Simulation summary

Formula, Space group, lab value, Functional, Rigidity modulus [GPa], Tensile modulus [GPa], Poisson ratio, Volumetric mass density [g/cm^3], Bulk modulus [GPa], Universal anisotropy
As₈Te₃, R3̄m, -, r²SCAN+rVV10, 26.6, 65.5, 0.23, 6.06, 30.3, 3.7
YVFe₁₁, Imm2, -, r²SCAN, 78.6, 199, 0.27, 7.24, 144, 0.07
Cu₂HgSiTe₃S, Cm, -, r²SCAN+rVV10, 24.2, 63.9, 0.32, 6.34, 59.4, 0.94
NaGa₄, I4/mmm, -, r²SCAN, 26.1, 67.1, 0.28, 5.12, 50.8, 0.60
Sb₂AsS₂, C2/m, "density = 5.21 g/cm³ (pääkkönenite, X-ray density)", r²SCAN+rVV10, 22.4, 54.9, 0.23, 5.18, 31.1, 1.4
Ta₆NbMo₅, Cmmm, -, r²SCAN, 62.3, 171, 0.37, 13.6, 228, 0.55
Mg₃Ag₂Sn, P4/mmm, -, r²SCAN, 16.1, 44.3, 0.38, 5.67, 60.5, 0.87
HfTi2Ge, Cmcm, -, r²SCAN, 73.3, 185, 0.26, 8.14, 130, 1.2